r2SCAN0 predicts that monoclinic perovskite bismuth manganite [C2/c] has a volume per atom of 12 Å³/atom.
r2SCAN+rVV10 predicts that Ba6AuP2I3 [C2/m] has a volume per atom of 40 Å³/atom.
r²SCAN gives Rb2CoTe3O12 [R-3m] a volume per atom of 14 Å³/atom.
r²SCAN gives Ti2Pd3Al [P2/m] a volume per atom of 15 Å³/atom.